Computed values

Compound, Space group, Case, Theory, E_form [eV atom⁻¹]
Rh2SiGe, Pmc21, 1 + 1 superlattice, DFT-PBEsol, -0.7